Simulation summary

formula, space group, system, theory, remark, result
non-crystalline Ta2O5 with 4.7 surface OH groups per square nanometer, -, "HfCl4 adsorbed on a full inhibitor layer of acetylacetone (enol) (bound by Hacac + OH* → C5H7O2* + H2O; 3.1 per nm²), less one molecule per cell,, A = 1.27 nm² per cell", transition-state theory on r²SCAN+rVV10, not checked against measurements; one patch of a glass that a learned potential made; the slab has a lower form; with estimated vibrations, "Arrhenius E_a for molecular desorption at 250 °C 2.58 eV; log10(ν_des / s⁻¹) for desorption of the intact molecule at 250 °C 17.5; 150 °C rate constant for desorption as the intact molecule, as log10(k/s⁻¹) -13.3; 250 °C rate constant for desorption as the intact molecule, as log10(k/s⁻¹) -7.4; 350 °C rate constant for desorption as the intact molecule, as log10(k/s⁻¹) -3.4"
gas-phase reaction Al(CH3)2F → Al(CH2)F + CH4, -, -, optB88-vdW//PBE0-D3(BJ), the same calculation in ωB97M-V missed its lab check on main-group barriers, single-step activation enthalpy at 298 K 310.9 kJ/mol
bare tungsten(110), -, "reaction Ru(EtCp)2 → C14H17Ru* + H* (by C-H scission; Ru(EtCp)2 = bis(ethylcyclopentadienyl)ruthenium), supercell area 1.13 nm², p_gas = 10 Pa", transition-state theory on r²SCAN+rVV10, this method missed its lab check on sticking probabilities; crowded by its periodic images, "lg(k_rev/s⁻¹), T = 250 °C 3.5; log10 of the fraction of impinging molecules that react at 250 °C 0.0"
amorphous indium gallium oxide with In:Ga = 3:1, -, -, HSE06, a learned potential made the glass, relative contribution of In orbitals to the top valence state 5 %; relative contribution of Ga orbitals to the top valence state 1 %; relative contribution of O orbitals to the top valence state 94 %
gas-phase dissociative ionization e⁻ + Hf(NMe2)3(OH) → Hf(NMe2)3 + OH⁺ + 2 e⁻, -, -, B2GP-PLYP-D3(BJ)//ωB97X-D3(BJ), not checked against measurements, thermochemical threshold E_th(0 K) 18.75 eV
HfBr4 at bare θ-TaN(0001) with Ta termination, -, associative (non-dissociative) adsorption at 1.12 nm⁻², r²SCAN+rVV10, "partly dissociated, with a bond stretched by over 18%; the surface is metastable, as it has a lower form; at best metastable, as a reacted form is lower in r2SCAN+rVV10", "adsorbate net charge from Bader analysis -1.38 e; adsorbate-induced work-function shift, Δφ -1.00 eV"
ScGe2, Cmcm, "DFT-r2SCAN optimised structure, c_0 < a_0 < b_0", r²SCAN + SOC, -, ⟨v_F⟩ 8.13 ×10⁵ m/s
Al3Nb, I4/mmm, "stoichiometric crystal, D022 structure", RPBE + transition-state theory with r²SCAN vibrations, the same calculation in r2SCAN missed its lab check on diffusion in compounds; leaves out a mechanism that could be faster; a lower path may exist, "local Arrhenius slope −k_B ∂ln D/∂(1/T) at 300 °C for net-transport, non-tracer D of whole formula units along c 4.56 eV; common logarithm of the c-axis net-transport diffusivity (not the tracer value) of whole formula units in cm²/s at 100 °C -60.7; common logarithm of the c-axis net-transport diffusivity (not the tracer value) of whole formula units in cm²/s at 300 °C -39.2; common logarithm of the c-axis net-transport diffusivity (not the tracer value) of whole formula units in cm²/s at 400 °C -33.3"
Ru interstitial in a-Zn2SiO4, -, "total charge +4, E_F halfway between the band edges, sample mean over cells with the metal at each cell's lowest-energy site", DD-PBE0 on r²SCAN geometries, not checked against measurements; a learned potential made the glass, solution energy referenced to the isolated Ru atom -3.32 eV
clean RuAl(110) slab, -, "surface Ru atom (bonded to 6 Al and 4 Ru, and to C and Si of the adsorbate; 0.3 Å above the adsorbate-free surface's top heavy atom) beside reacted SiMe3F (split into C2H6FSi (on Ru) and CH3 (on Ru)), adsorption density 1.00 nm⁻²", r²SCAN on r²SCAN+rVV10 geometries, other products may be lower, Bader charge on Ru in the ground state -1.50 e; Bader charge of Ru with the core hole (hole charge included) -1.44 e
gaseous (hexafluoroacetylacetonato)(vinyltrimethylsilane)copper (Cu(hfac)(vtms)), -, "F atom (bonded to C; one of 6 alike), isolated molecule", RPBE ΔSCF on r²SCAN+rVV10 geometries, "its lab check passed, but lacked some of these elements", "F 1s ionization potential (IP, relative to vacuum, aligned to one experimental line) 693.64 eV; F 1s core-level shift with respect to H-bound F in gaseous HF -0.67 eV"
gas-phase dissociative electron attachment e⁻ + In(OMe)2 → In(OMe) + OCH3⁻, -, -, CCSD(T)//ωB97X-D3(BJ), not checked against measurements, thermochemical threshold E_th(0 K) -0.42 eV
(10-10) surface of wurtzite ZnO with 8.9 HCl per nm² adsorbed on the bare surface, -, "removal of one surface atom as H2O(g), surface area of 1.34 nm² per cell", r²SCAN+rVV10, "not checked against measurements; a rebuilt layer, which a real surface needn't reach; an upper bound", "E_rem, lowest value among the sites found, any ligands sourced from the surface 1.68 eV"
HfH2 + Cl channel of gas-phase HfH2Cl dissociation, -, -, PBE0-D3(BJ)//ωB97X-D3(BJ), not checked against measurements, bond dissociation energy (BDE) at 0 K 5.44 eV
AlH2(hfac) adsorbed on Al-terminated θ-CuAl2(001), -, hfac: hexafluoroacetylacetonate, rev-vdW-DF2, -, longest C–C bond in the adsorbed species 1.52 Å; longest intra-adsorbate C-F bond length 1.37 Å
beta-Si3N4, P63/m, "Ge on Si's site next to a vacancy of N, on the N site with 3 Si neighbours at a mean 1.74 Å, net spin 0 μB at charge -1 and 1 μB at charge -2, in a metastable form at charge -1", r2SCAN, -, "generalized coordinate change ΔQ, charge states -1/-2 2.01 amu^½ Å; maximum atomic displacement between charge states -1 and -2 0.20 Å"